Computed values

α-quartz SiO2 (space group P3221), Ag on Si's site, in its lowest form at each charge by DFT-HSE06 (remark: the supercell may bias an open shell's anisotropy; a doubtful electronic state; not checked against measurements) => change in defect formation energy at -1.5% volumetric strain under hydrostatic deformation, charge state 0 42 meV, change in defect formation energy at +1.5% volumetric strain under hydrostatic deformation, charge state 0 -41 meV, formation energy at +2% (001) biaxial strain relative to the unstrained crystal, q = 0 -179 meV, formation energy at -1% strain under [100] uniaxial stress relative to the unstrained crystal, charge state 0, energetically most favourable orientation 10 meV, formation energy at +1% strain under [100] uniaxial stress relative to the unstrained crystal, charge state 0, energetically most favourable orientation -79 meV
zinc-blende SiGe (space group F-43m), C on Si's site next to a vacancy of Si, an ordered alloy, charge +1, spin 1/2, about Cs symmetry, nucleus: Ge with 1 C at 2.08 Å and 3 Si at 2.44 Å, 3.41 Å from the atom with the most spin by r²SCAN on HSE06 geometries (remark: sensitive to the k-mesh) => integrated spin magnetization in the atom's Voronoi volume 0.019 electrons
Cl adatom on Rh(111) already carrying 6.0 N atoms/nm², simulation cell of 1.01 nm² in the surface plane by optB88-vdW//rev-vdW-DF2 (remark: the same calculation in rev-vdW-DF2 missed its lab check on clean surfaces; the layer has a lower arrangement that the search missed) => ΔE_ads (negative for stable adsorption) -3.04 eV, ΔE_ads relative to the clean surface (positive = weaker adsorption) 0.48 eV
GeO2 (space group P4_2/mnm, No. 136), [100](001) slip, slip between atomic layers separated by 1.44 Å by HSE06 on r²SCAN geometries (remark: not checked against measurements; the crystal came apart on this path, so it's no barrier to slip) => unstable SFE with both in-plane and out-of-plane relaxation 4649 mJ/m²
copper sulfide (CuS2) (space group Pnnm, No. 58), (111)-oriented single crystal, current in the (111) plane at 90° to [10-1], completely diffuse boundary scattering at the surfaces by r²SCAN + a Boltzmann size-effect model (remark: not checked against measurements; its bulk resistivity comes from a calculation that missed its lab check) => electrical resistivity at T = 295 K for a square cross-section interconnect line with 5 nm width 52.9 μΩ·cm, electrical resistivity at T = 295 K for a square cross-section interconnect line with 10 nm width 38.6 μΩ·cm, electrical resistivity at T = 295 K for a square cross-section interconnect line with 20 nm width 31.6 μΩ·cm
bismuth cluster containing 4 atoms, supported on ruthenium(0001), most stable structure that is 3D or stands on the surface by r²SCAN+rVV10 => closest Bi···Bi contact within the cluster 3.09 Å, shortest adsorbate–Ru(surface) distance 2.65 Å, qB(cluster) 0.63 e, ms of the cluster (Hirshfeld, net) 0.6 μ_B, adhesion energy relative to the free cluster frozen in its supported geometry (positive = bound) 7.17 eV
C (space group Fd-3m), Se on C's site, charge +2 by PBEsol (partly with r²SCAN force constants) + T-matrix (remark: not checked against measurements; from a small supercell, whose images affect the defect strongly) => resonant frequency of phonon–defect scattering 8.5 THz
interstitial oxygen near the interface between amorphous HfO2 and the underlying amorphous InGaZn4O7, 3.3 Å into the amorphous InGaZn4O7 from interface 1, bonded to 1 O + 2 Zn at charge 0, bonded to 1 Hf + 3 Zn at charge -2, Fermi level at the VBM of amorphous InGaZn4O7, against O2 molecules by DFT-r2SCAN (remark: one site in one model; includes a wider rearrangement of the stack; the defect moves or rebonds away from this site; not converged with the cell's size; its depth differs with its charge; not checked against measurements) => defect formation energy in charge state -2 1.99 eV
SrNbO3 (space group Pnma), r2SCAN structure, axes a < c < b by HSE06 + Boltzmann transport with a constant mean free path (remark: the same calculation in r2SCAN missed its lab check) => ordinary Hall coefficient for B ∥ a and ωcτ ≪ 1 at 295 K (RH < 0 for electrons) -3.07 ×10⁻¹⁰ m³/C, ordinary RH at 295 K (H ∥ b, low-field limit, negative if electron-like) -3.13 ×10⁻¹⁰ m³/C, low-field ordinary RH (295 K, H ∥ c) -3.04 ×10⁻¹⁰ m³/C, ordinary ⟨RH⟩ (295 K, B → 0, orientation average) -3.08 ×10⁻¹⁰ m³/C
nickel silicide (Ni3Si) (space group Pm-3m, No. 221), bound B–vacancy pair, with the vacancy on the Si site,, boron with 12 Ni in its first coordination shell by DFT-r2SCAN => energy quantum of the softest of the three localised boron vibrations with the host held fixed 26 meV, B LVM energy (middle of 3 modes, fixed host) 28 meV, energy of the highest of the three local vibrational modes of B in a frozen host lattice 28 meV
Ca2Zn3Sn6 (space group Cmcm), r2SCAN structure, axes c < a < b by LAK + Boltzmann transport with a constant mean free path (remark: the same calculation in r2SCAN missed its lab check; the mean Hall coefficient's sign depends on the scattering that is assumed) => ordinary Hall coefficient for B ∥ a and ωcτ ≪ 1 at 295 K (RH < 0 for electrons) 4.16 ×10⁻¹⁰ m³/C, ordinary RH at 295 K (H ∥ b, low-field limit, negative if electron-like) -13.6 ×10⁻¹⁰ m³/C, low-field ordinary RH (295 K, H ∥ c) 0.509 ×10⁻¹⁰ m³/C, ordinary ⟨RH⟩ (295 K, B → 0, orientation average) -2.97 ×10⁻¹⁰ m³/C
amorphous InGaZnO4 with 6.9 OH groups/nm², surface O atom (bonded to H and Ga, and to W of the adsorbate; donating an H bond to O; 1.4 Å below the adsorbate-free surface's top heavy atom) beside the adsorbed product of the step O-H* + WF6 → O-WF5* + HF, surface coverage 0.86 nm⁻² by r²SCAN on r²SCAN+rVV10 geometries (remark: one small patch, and a learned potential made the glass; the surface is metastable, as it has a lower form; the product may have lower forms) => Bader effective charge of oxygen in the ground state -1.27 e, QTAIM charge of O in the presence of the core hole, including the hole's charge -0.83 e
initially clean Cu(110) after adsorption of 8.4 H atoms per nm², lateral cell area of 0.72 nm² by rev-vdW-DF2//r²SCAN+rVV10 (remark: r2SCAN+rVV10 missed its lab check on level shifts) => WF 5.17 eV, work-function difference, modified minus unmodified surface 0.44 eV
antipolar o-Hf0.5Zr0.5O2 (100) film (Pbca, freestanding, 6 cation layers thick), orientation given for a 10.0 Å × 5.2 Å × 5.1 Å cell, alternating hafnium and zirconium planes, biaxial strain ε = +3%, bare surfaces by one-shot HSE06 on r²SCAN+rVV10 orbitals and geometries (remark: this method missed its lab check; the k-mesh can miss a band edge) => ionisation potential from the bulk valence band maximum averaged over the two faces 8.70 eV
an antiparallel bilayer of SnS2 on HfS2 sliding from AbC AcB to AbC BaC stacking, sites lettered from the bottom, anions in capitals, strained to a common lattice by optB86b-vdW (remark: not checked against measurements; sensitive to the choice of valence shells) => interlayer binding energy (in AbC AcB stacking) 20.64 meV/Å², sliding barrier (out of AbC AcB stacking) 19.52 meV per unit cell, sliding barrier per area (out of AbC AcB stacking) 1.701 meV/Å², sliding barrier (out of AbC BaC stacking) 8.59 meV per unit cell, peak interlayer shear stress (out of AbC AcB stacking) 371 MPa
amorphous HfO2 with 6.7 OH/nm², reaction [C4H9O3P]H* + HfCp(NMe2)3 → [C4H9O3P]Hf(C5H5)(NMe2)2* + HNMe2 (HfCp(NMe2)3 = (cyclopentadienyl)tris(dimethylamido)hafnium) at a full inhibitor layer of butylphosphonic acid (bound by BuPO3H2 + OH* → PC4H10O3* + H2O; 3.3 per nm²), less one molecule per cell,, lateral cell area: 1.19 nm² by HSE06-D3(BJ)//r²SCAN+rVV10 (remark: not checked against measurements; from a constrained structure, not a true saddle; one patch of a glass that a learned potential made) => apparent barrier (transition state vs. separated reactants) -0.72 eV, activation energy from the adsorbed state 0.59 eV
ruthenium oxide (RuO2) (space group P4_2/mnm, No. 136), neutral O vacancy (V(O)), μ_O taken from the elemental phase by PBEsol on rescaled r²SCAN geometries (remark: not checked against measurements; run without spin, though r2SCAN would give the crystal moments) => defect formation energy 3.9 eV
tetragonal OSn, Ti in an interstitial position (Ti(i)) by DFT-HSE06 (remark: a lower state may be missing; a charge may not be stable; a further charge may be stable; this method missed its lab check) => highest thermodynamically stable charge state 2 e
the aqueous cleavage of the Si-Si bond of SiH3-SiH3 (a cluster model of silicon) by HF2⁻, 3 further explicit waters, etchant at 1 mol/L, an alternative to the lowest path found, associative path by LC-ωPBE-D3(BJ)/SMD//B3LYP-D4 (remark: this method missed its lab check) => activation free energy at 25 °C (largest rise from the reactants or any earlier minimum) 113.8 kJ mol⁻¹
the gas-phase protolysis Rh(CH2CHCH2)3 + (CH3)3CNH2 → Rh((CH3)3CNH)(CH2CHCH2)2 + CH3CHCH2 by ωB97M-V//ωB97X-D3(BJ) => quantum tunnelling correction factor at 100 °C from the Eckart model for the highest transition state 1.8, quantum tunnelling correction factor at 200 °C from the Eckart model for the highest transition state 1.5, quantum tunnelling correction factor at 300 °C from the Eckart model for the highest transition state 1.3, quantum tunnelling correction factor at 400 °C from the Eckart model for the highest transition state 1.2
an O vacancy in amorphous In-Ga-Zn oxide (In:Ga:Zn = 1:2:1), 171-atom sample no. 2 by HISS + transition-state theory with r²SCAN prefactors (remark: a learned potential made the glass; not checked against measurements; corrected for the glass's own relaxation) => log10 D (cm²/s) at 100 °C, EF at the CBM, with trapping in charge state 0 -22.1, log10 D (cm²/s) at 200 °C, EF at the CBM, with trapping in charge state 0 -17.8, log10 D (cm²/s) at 300 °C, EF at the CBM, with trapping in charge state 0 -15.0, log10 D (cm²/s) at 400 °C, EF at the CBM, with trapping in charge state 0 -13.1
gaseous FeH, name: iron monohydride by binary-encounter-Bethe (BEB) theory on Hartree-Fock orbitals with an ωB97M-V threshold (remark: not checked against measurements; Hartree-Fock's electronic state may differ from DFT's) => total electron-impact ionization cross section at 8 eV 0.0850 Å², total electron-impact ionization cross section at 10 eV 0.527 Å², total electron-impact ionization cross section at 12 eV 1.00 Å², total electron-impact ionization cross section at 15 eV 1.76 Å², total electron-impact ionization cross section at 20 eV 2.71 Å², total electron-impact ionization cross section at 30 eV 3.76 Å²
gas-phase reaction Hf(N(CH3)2)4 + cyclo[CH2SiH2CH2SiH2] → Hf(CH2SiH2CH2SiH2N(CH3)2)(N(CH3)2)3, second reactant: a molecular model of a carbosilane ring of two Si; surface modeled: a low-k organosilicate by PBE0-D3(BJ)//ωB97X-D3(BJ) (remark: not checked against measurements; another of the model's groups binds in the highest saddle, which may lie too low) => H(TS) − H(separated reactants) at 298 K on the singlet (S = 0) surface 22.8 kJ mol⁻¹
amorphous Al2O3 with 7.2 OH/nm², reaction Mo(CO)6 → Mo(CO)5* + CO at a full inhibitor layer of pyridine (bound by pyridine → pyridine*; 0.9 per nm²), lateral cell area 1.11 nm², under 10 Pa of gas by transition-state theory on ωB97M-V//r²SCAN+rVV10 (remark: not checked against measurements; one patch of a glass that a learned potential made; the slab has a lower form; with estimated vibrations) => log10 of the net rate per site in s⁻¹ at 150 °C, ignoring competing reactions -4.1, log10 of the net rate per site in s⁻¹ at 250 °C, ignoring competing reactions -3.4, log10 of the net rate per site in s⁻¹ at 350 °C, ignoring competing reactions -2.9